With HSE06 hybrid DFT, we obtain for silicon-site aluminum (Al_Si) in alpha-quartz SiO2 (charge +1, spin 1, about C2 symmetry, nucleus: Si with 4 O at 1.59 to 1.69 Å, 1.69 Å from the atom with the most spin, mean of 2 alike) (remark: HSE06, which gave the structure, may spread the hole too far) a spin-up minus spin-down electron count in the atom's Voronoi cell of -0.015 electrons, a net s-electron spin within the atom's projector augmented-wave sphere of -0.003 electrons, a net p-electron spin within the atom's projector augmented-wave sphere of -0.010 electrons and a N_d↑ − N_d↓ in the atom's PAW sphere of -0.005 electrons.

Calculations on a Zn atom (bonded to 4 O; 2.32 Å from the defect) at interstitial H (charge -1; as a hydroxyl; nearest metals Zn at 2.3 Å, Zn at 2.6 Å, Zn at 2.6 Å, In at 2.7 Å and Zn at 2.9 Å) in a-InGaZnO4 model prepared by cooling at 3 K/ps with r2SCAN meta-GGA (remark: not checked against measurements; a learned potential made the glass; metals trap two of the electrons, and in HSE06 such forms are almost never as stable as charge +1; includes a lasting rearrangement of the glass; without the cell's charged background, about 0.2 eV higher per unit of positive charge; with the core hole its sign may differ) yield an initial-state Zn 1s binding energy relative to the average for zinc in the defect-free film of 0.09 eV and a change in the atom's initial-state Zn 1s binding energy on introducing the defect of 0.04 eV.